First-principles data

ZnMn2GeO6 (R3); r²SCAN+U and HSE06 (remark: signs depend on the cell's orientation); piezoelectric strain coefficient (d11) 1.5 pC/N; piezoelectric strain coefficient (d14) -4.6 pC/N; piezoelectric strain coefficient (d15) -7.7 pC/N; piezoelectric strain coefficient (d22) -1.7 pC/N; piezoelectric strain coefficient (d31) -1.1 pC/N; piezoelectric strain coefficient (d33) -3.5 pC/N
ordered Mg0.5Zn0.5Se (Pmn21); r²SCAN+rVV10 and r²SCAN (remark: signs depend on the cell's orientation); piezoelectric strain coefficient (d15) 5.7 pC/N; piezoelectric strain coefficient (d24) 6.3 pC/N; piezoelectric strain coefficient (d31) 2.0 pC/N; piezoelectric strain coefficient (d32) 3.1 pC/N; piezoelectric strain coefficient (d33) -5.1 pC/N
LiSiBO4 (I-4); r²SCAN (remark: signs depend on the cell's orientation); piezoelectric strain coefficient (d14) -2.0 pC/N; piezoelectric strain coefficient (d15) 2.0 pC/N; piezoelectric strain coefficient (d31) 0.1 pC/N; piezoelectric strain coefficient (d36) -6.1 pC/N
VSbO4 (I41md); r²SCAN+U and HSE06 (remark: signs depend on the cell's orientation); piezoelectric strain coefficient (d15) -1.5 pC/N; piezoelectric strain coefficient (d31) 0.0 pC/N; piezoelectric strain coefficient (d33) 0.4 pC/N